DFT results

- transition state for the gas-phase protolysis reaction MoHCl3 + H2 → MoH2Cl2 + HCl, on the triplet potential energy surface: ωB97X-D3(BJ) H···Cl separation in the nascent bond 1.48 Å, forming-bond H-Cl Mayer BO 0.53